HSEsol+SOC predicts that NbSbTi (I4mm, No. 107) has a volume of 17.9 Å³/atom. EAM (force field) gives Cu<sub>9</sub>Pd<sub>2</sub>Pt (I4/mmm, No. 139) (I4/mmm order with 67% unlike pairs) a volume of 12.3 Å³/atom. vdW-DF-cx gives NbW (Cmme, No. 67) a volume of 16.6 Å³/atom. DFT (r2SCAN) predicts that NSnTi<sub>3</sub> (Cmcm, No. 63) has a volume of 14.9 Å³/atom. SevenNet-l3i5+D3(BJ) (machine-learned potential) predicts that Bi<sub>2</sub>ITe (R-3m, No. 166) has a volume of 36.7 Å³/atom. DFT (PBEsol) gives Pt<sub>4</sub>Si<sub>5</sub>V (P3m1, No. 156) (+2.4% biaxial strain in the (0001) plane) a volume of 16.5 Å³/atom. MS0 predicts that AsBaO<sub>6</sub>V (P312, No. 149) has a volume of 13.9 Å³/atom. PET-OMat-S (machine-learned potential) predicts that MgHg7S4Se4 (P3m1) (+2.4% biaxial strain in the (11-20) plane) has a volume of 29.0 Å³/atom. PET-OMAD-S (machine-learned potential) gives CGe<sub>13</sub> (Imm2, No. 44) a volume of 20.9 Å³/atom. DFT (r2SCAN) predicts that Fe3Pt2Ni (C2/m) has a volume of 13.2 Å³/atom. DFT (r2SCAN) gives CoNi<sub>3</sub>Sn<sub>6</sub>Y (Cm, No. 8) a volume of 19.2 Å³/atom. HSE06+D3(BJ) predicts that Hf<sub>2</sub>NbS<sub>8</sub>Sn (P2/m, No. 10) has a volume of 20.5 Å³/atom. DFT (PBEsol) predicts that B<sub>4</sub>Cr<sub>2</sub>InV (Pmmm, No. 47) has a volume of 9.5 Å³/atom. DFT (PBEsol) gives HgPb<sub>2</sub>S<sub>2</sub>Te (I-4m2, No. 119) a volume of 34.2 Å³/atom. PET-MAD-S 1.6 (machine-learned potential) gives Al<sub>2</sub>LaMgPt<sub>2</sub> (P-3m1, No. 164) a volume of 19.6 Å³/atom. DFT (r2SCAN) predicts that CoW<sub>8</sub> (I4/mmm, No. 139) has a volume of 15.5 Å³/atom.